Crystal	Symmetry	Functional	Maximum atomic-sphere spin moment excluding 4f moments [μ_B]	Energy of the lowest competing magnetic order relative to the lowest altermagnetic order [meV per magnetic atom]
Dy3Co6Sn5	Immm	r2SCAN meta-GGA	1.89	-101